DFT results

* amorphous InGaO_x (In/Ga = 3/1), H atom (neighbours In at 1.97 Å (which has 4 O), In at 2.01 Å (5 O), In at 2.40 Å (5 O); nearest O at 2.60 and 2.66 Å) at an O vacancy holding one H (charge -1; as H on metal; the missing O was bonded to 4 In; nearest metals In at 2.0 Å, In at 2.3 Å, In at 2.3 Å, In at 2.3 Å and In at 3.6 Å): r2SCAN (remark: such values missed their lab check, which had only other elements; a learned potential made the glass; it may ionize in a larger cell; metals trap two of the electrons, and in HSE06 such forms are almost never as stable as charge +1) ²H quadrupolar coupling constant (C_Q) 0.025 MHz, asymmetry parameter η of the electric field gradient tensor 0.60
* HfZrO4 in No. 7, W_Hf defect, polar orthorhombic phase, Hf and Zr in alternate (001) planes, charge -1, spin 3/2, about C1 symmetry, nucleus: O with 2 Zr at 2.01 to 2.14 Å and 1 W at 2.06 Å, 2.06 Å from the atom with the most spin: DD-PBE0 on HSE06 geometries isotropic ¹⁷O hyperfine constant A_iso -1.63 MHz, electron–nuclear dipolar coupling constant T for ¹⁷O (A∥ = A_iso + 2T) 1.99 MHz, atomic spin population (Voronoi partitioning) 0.109 electrons